the gas-phase dissociation HfCl(OEt)⁻ → HfCl⁻ + OEt / ωB97M-V//ωB97X-D3(BJ) (remark: not checked against measurements; a structure keeps a stray imaginary mode) / energy of dissociation at 0 K 5.64 eV
gas-phase reaction HfH$_{2}$Cl⁻ → HfHCl⁻ + H / ωB97M-V//ωB97X-D3(BJ) (remark: not checked against measurements; spin-contaminated) / energy of dissociation at 0 K 2.94 eV
Cl⁻ + Rh(CO)$_{2}$ dissociation channel of isolated RhCl(CO)$_{2}$⁻ / ωB97M-V//ωB97X-D3(BJ) (remark: not checked against measurements) / energy of dissociation at 0 K 2.26 eV
gas-phase dissociation Zr(NMe2)⁻ → Zr + NMe2⁻ / ωB97M-V//ωB97X-D3(BJ) (remark: not checked against measurements; an atom's spin-orbit lowering may be too small) / energy of dissociation at 0 K 3.38 eV
gas-phase dissociation GaMe2(OH)⁻ → GaMe2 + OH⁻ / ωB97M-V//ωB97X-D3(BJ) (remark: not checked against measurements; the ion is at best metastable) / energy of dissociation at 0 K 2.83 eV
the gas-phase dissociation Ta(CF3)F4⁻ → Ta(CF3)F3⁻ + F / ωB97M-V//ωB97X-D3(BJ) (remark: not checked against measurements) / energy of dissociation at 0 K 5.81 eV
gas-phase dissociation SnH3(iPr)⁺ (in loosely held pieces) → SnH2(iPr)⁺ + H / ωB97M-V//ωB97X-D3(BJ) (remark: not checked against measurements) / energy of dissociation at 0 K 1.76 eV
the gas-phase dissociation SnH2(AsH3)⁻ → SnH(AsH3) + H⁻ / ωB97M-V//ωB97X-D3(BJ) (remark: not checked against measurements) / energy of dissociation at 0 K 2.72 eV
gas-phase dissociation SeMe(CF3)⁺ → Se(CF3)⁺ + CH3 / ωB97M-V//ωB97X-D3(BJ) (remark: not checked against measurements) / energy of dissociation at 0 K 3.54 eV
splitting of AlCl2(AsH3)⁺ in vacuum into neutral AlCl2 and the AsH3 cation / ωB97M-V//ωB97X-D3(BJ) (remark: not checked against measurements) / energy of dissociation at 0 K 3.84 eV
F⁻ + Ni(OH) dissociation channel of isolated NiF(OH)⁻ / ωB97M-V//ωB97X-D3(BJ) (remark: not checked against measurements) / energy of dissociation at 0 K 3.63 eV
gas-phase dissociation RhCp(CNMe)⁺ → Rh(CNMe)⁺ + Cp, CNMe: methyl isocyanide / ωB97M-V//ωB97X-D3(BJ) (remark: not checked against measurements) / energy of dissociation at 0 K 3.48 eV
the gas-phase dissociation Ti(MeCp)Cl3⁻ → Ti(MeCp)Cl2⁻ + Cl / ωB97M-V//ωB97X-D3(BJ) (remark: not checked against measurements) / energy of dissociation at 0 K 4.28 eV
the gas-phase dissociation Hf(SiH3)4⁺ (rearranged) → Hf(SiH3)3 + SiH3⁺ / ωB97M-V//ωB97X-D3(BJ) (remark: not checked against measurements) / energy of dissociation at 0 K 3.71 eV
Cl⁻ + SnHCl dissociation channel of isolated SnHCl$_{2}$⁻ / ωB97M-V//ωB97X-D3(BJ) (remark: not checked against measurements) / energy of dissociation at 0 K 2.12 eV
gas-phase dissociation InH2(SiMe3)⁻ → InH2 + SiMe3⁻ / ωB97M-V//ωB97X-D3(BJ) (remark: not checked against measurements) / energy of dissociation at 0 K 2.48 eV